monoclinic SnGeAs2 (No. 8) by HISS (remark: doubtful: it includes the strain energy of another functional's geometry) → energy of mixing from GeAs and SnAs in the C2/m structure 19.52 meV/atom
CdI2-type hafnium disulphide, +2.4% shear strain between [1-100] and [11-20] by r2SCAN+rVV10 → energy relative to the unstrained cell 2.522 meV/atom, shear stress 1.509 GPa
InAlPSb (Cm) by PBEsol → energy of formation -0.19 eV/atom
trigonal Ga5Sb3N6As2 (No. 156), on the lattice of Ga5Al3N6As2 by MACE-MPA-0 (machine-learned potential) (remark: without LO-TO splitting) → top optical phonon 763 cm-1